crystal & symmetry & case & method & remark & result & lab value \\
\hline
NiVO$_{3}$ & Cc & - & r2SCAN+U & - & energy of formation -1.94 eV per atom & - \\
A15 Nb3Al & Pm-3n & (210) surface & r2SCAN & - & work function 4.09 eV & - \\
GdScO3 & Pnma & - & r2SCAN & - & largest atomic moment 6.85 μB; magnetisation 0.00 T; lead of parallel spins over the best other order -2 meV per magnetic atom & - \\
Y$_{2}$CoMn$_{3}$O$_{8}$ & Pm & - & r2SCAN & - & calculated band gap 0.28 eV & - \\
SrCa$_{2}$BiN$_{3}$ & P2$_{1}$/m & - & r2SCAN & - & energy of formation -0.82 eV per atom & - \\
Cu2SnPS4F & C2 & - & r2SCAN+rVV10 & - & volume 18.7 Å³ per atom & - \\
AlSiTe$_{3}$ & P$\bar{3}$1m & - & r2SCAN & - & calculated band gap 1.51 eV & - \\
(11$\bar{2}$0) MgVMo$_{3}$N$_{6}$ surface & P$\bar{6}$c2 & - & r2SCAN & - & work function 3.79 eV & - \\
Fe$_{4}$In$_{2}$O$_{9}$ & R$\bar{3}$c & - & r2SCAN+U, by a search for non-collinear orders & - & net moment with spins free to turn 3.27 μB per formula unit & - \\
DyCrO$_{3}$ (dysprosium chromite) & R3c & - & r2SCAN+U & - & density 7.89 g/cm³; energy above competing phases 58 meV/atom & DyCrO3 (Pnma): density 7850 kg/m³ \\
VCoP$_{2}$ & P$\bar{3}$m1 & - & r2SCAN & - & largest atomic moment 1.20 μB; magnetisation 0.00 T; size of the spin polarisation at Fermi level 0.00 %; lead of parallel spins over the best other order -41 meV per magnetic atom & - \\
NbVS3 & P312 & - & r2SCAN+rVV10 & the magnetic order is undecided & largest atomic moment 1.76 μB; magnetisation 0.00 T; size of the spin polarisation at Fermi level 0.00 % & - \\
La4NiSb5 & P-4m2 & - & r2SCAN+rVV10 & - & volume 30.7 Å³ per atom & - \\
Cr7N & C2/m & - & r2SCAN & - & largest atomic moment 2.65 μB; magnetisation 0.00 T; size of the spin polarisation at Fermi level 0.00 % & - \\
Fe$_{2}$NbSb & P4/mmm & - & r2SCAN+rVV10 & - & net moment 0.00 μB per atom & - \\
CdZnS2 & Pmn21 & - & HSE06, with r2SCAN's spin-orbit correction & - & calculated band gap in the cell 2.50 eV & - \\
(20$\bar{1}$) SbB$_{3}$O$_{6}$ surface & C2 & - & r2SCAN+rVV10 & - & surface energy 0.78 J/m² & - \\
SrFe2SiO5 & P21/c & - & r2SCAN+U & - & calculated band gap 2.07 eV & - \\
Ba$_{3}$Sc$_{2}$GeV$_{2}$AsO$_{5}$ & I4mm & - & r2SCAN & - & net moment 0.00 μB per atom & - \\
AuRe$_{3}$Se$_{4}$ & P$\bar{1}$ & - & HSE06 & - & calculated band gap 0.40 eV & - \\
GeTcO$_{4}$ & I4$_{1}$md & - & r2SCAN & - & calculated band gap 0.55 eV & - \\
Cu$_{3}$Nb$_{2}$N$_{3}$S & P1 & - & r2SCAN+rVV10 & - & density 6.98 g/cm³; energy above competing phases 104 meV/atom; cohesive energy 5.47 eV/atom & - \\
CoMo6Se8 & R-3 & double counting: fixed, bands: pbesol, kelvin: 600 & PBEsol+DMFT at 600 K with a fixed double counting, paramagnetic & - & paramagnet's gap by DMFT 0.0 eV; paramagnet's largest lasting local moment along one axis by DMFT 1.89 μB; largest instantaneous local moment along one axis by DMFT 1.96 μB & - \\
YMoAlC & C2/m & - & r2SCAN & - & volume 16.2 Å³ per atom & - \\
SrMgIn & Pnma & no spin & r2SCAN & - & density 4.11 g/cm³; cohesive energy 2.39 eV/atom; states at Fermi level 0.705 per eV per atom & - \\
HfNi$_{4}$As$_{4}$ & C2/m & - & r2SCAN+rVV10 & - & volume 14.4 Å³ per atom & - \\
FeAl$_{2}$Br$_{8}$ & C2/m & - & r2SCAN+U+rVV10 & - & largest atomic moment 3.65 μB; magnetisation 0.00 T; lead of parallel spins over the best other order -1 meV per magnetic atom & - \\
Ga7Ge2 & P2/m & - & r2SCAN & - & volume 20.3 Å³ per atom & - \\
Fe$_{3}$OsO$_{7}$ & P$\bar{1}$ & - & r2SCAN+U & - & volume 10.6 Å³ per atom & - \\
BaAgCuGeSe4 & I-4 & - & r2SCAN+rVV10 & - & calculated least direct gap 0.96 eV & - \\
(10$\bar{1}$1) Nb$_{4}$V$_{3}$Mn$_{11}$ surface & P$\bar{3}$m1 & - & r2SCAN & - & surface energy 2.27 J/m² & - \\
TiNiSi & P$\bar{6}$2m & - & r2SCAN & the magnetic order is undecided & net moment 0.05 μB per atom & - \\